Simulation summary

PBEsol gives Si: the Si(001) surface with 2 N, 1 O and 1 H added, and 1 Si removed, structure e4631d an energy from the start of -1.26 eV.